Computed values

Calculations on a neutral vacancy on the Ge sublattice (site 2 of 3) in tetragonal yttrium copper gallium germanide Y$_2$Cu$_3$GaGe$_4$ in P$\bar{4}$m2 (cell size N$_{atoms}$ = 30) with rev-vdW-DF2 yield a N(E) within ~0.4 eV of E$_F$ of 0.279 states/eV per atom. Calculations on Al at the Ge position (site 6 of 9) in rhombohedral ordered Ge$_{0.5625}$Si$_{0.4375}$ in R3m (1 out of 27) with HSE06 hybrid DFT (remark: doubtful) yield a calculated largest energy gap near the Fermi level of 0.828 eV. Calculations on neutral antisite Ti on the Ag sublattice in AgNTi2Zr in P4/mmm (supercell of 30 atoms) with r2SCAN meta-GGA yield an average nearest-neighbor outward relaxation at the defect site of -0.045 Å and a maximum change in position of a host atom of 0.198 Å. Calculations on the (11-20) surface of RbK3Na2As2 in P3m1 (5.3 Å film) with r²SCAN+rVV10 yield an electron affinity of 1.97 eV. With HSE06 hybrid DFT, we obtain for B substituting for Te (12-fold site) in Pd20Te7 in R-3 (1 in 7) a N(E) within ~0.4 eV of E$_F$ of 0.345 states/eV per atom. Calculations on a neutral Al-on-Zn antisite defect in orthorhombic zinc chromium aluminum sulfide ZnCrAlS$_4$ in Imma (cell size N$_{atoms}$ = 28) with vdW-DF-cx (remark: doubtful: the moment doesn't fit the electron count, so bands are partly filled on this k-mesh) yield a calculated largest energy gap near the Fermi level of 0.698 eV and a calculated E$_{gap}$ (HOMO-LUMO) of 0.000 eV. Calculations on orthorhombic Cr-Co-Ni compound Cr$_2$Co$_3$Ni$_3$ in Fmmm with DFT (PBEsol) (remark: doubtful) yield a net magnetic moment μ of 0.16 μB per atom. Calculations on the (100) surface plane of monoclinic AgBS$_2$ in P2$_1$ (film thickness 13.0 Å) with mTASK yield an electron affinity of 3.62 eV. Calculations on Ti at the W position in rhombohedral tungsten diboride in R$\bar{3}$m (doped with 12.5% titanium) with r2SCAN meta-GGA yield a unit-cell parameter a of 3.005 Å, a c-axis length of 20.98 Å, a mean dopant–neighbour distance over the 10 closest atoms of 2.334 Å and a change in cell volume per atom of -0.167 %. Calculations on the (100) surface plane of orthorhombic ordered In$_{0.8}$Al$_{0.2}$As$_{0.4}$Sb$_{0.6}$ in Imm2 (film thickness 4.4 Å) with r2SCAN meta-GGA yield an ionization potential (IP) of 4.97 eV. Calculations on the (110) surface plane of orthorhombic yttrium aluminum nitride Y$_3$AlN in Cmcm (film thickness 10.2 Å) with PET-MAD-S 1.6 (machine-learned potential) yield a surface formation energy of 1.13 J/m². Calculations on a neutral Ni vacancy in Rb2NiF4 in I4/mmm (28-atom cell) with r2SCAN meta-GGA yield a total magnetic moment per cell of 0.000 μB and a highest spin magnetic moment among all atomic sites of 1.670 μB.